formula  case  theory  remark  stable charge across the gap of Si0.5Ge0.5 [e]
intact Si–Si bond near the interface between SiO<sub>2</sub> and relaxed Si<sub>0.5</sub>Ge<sub>0.5</sub>(001)  0.7 Å into the Si0.5Ge0.5 from interface 2, at a site bonded to 1 Ge + 1 O + 2 Si  HSE06  one site in one model; shallow levels aren't counted  0.00